Computed values

| Crystal | Case | Functional | Vibrational zero-point contribution to the energy barrier from the adsorbed state [eV] | ΔZPE‡ relative to the separated reactants [eV] | ZPE correction to the pre-reaction adsorption energy [eV] | Zero-point energy correction to the reaction energy (separated reactants to separated products) [eV] |
|---|---|---|---|---|---|---|
| (101) face of α-cristobalite (SiO2) bearing 4.9 single silanols (≡Si–OH) per square nanometre | reaction O-H* + SiMe4 → O-SiMe3* + CH4 (first ligand exchange), computational cell spanning 1.63 nm^2 | r2SCAN+rVV10 | -0.01 | 0.00 | 0.01 | -0.02 |